## an isolated pair of neutral Tc and La atoms, lowest electronic state found, head-on collision, by centre-of-mass energy
scalar-relativistic CCSD(T) results
remark: not checked against measurements; less sure, as one determinant describes the pair poorly
r_min(E = 1000 eV): 0.714 Å

## isolated neutral Ar–Ca atom pair, lowest electronic state found, head-on collision, by centre-of-mass energy
scalar-relativistic LDA results
remark: not checked against measurements
r_min(E = 1000 eV): 0.4659 Å
r_min(E = 3000 eV): 0.3025 Å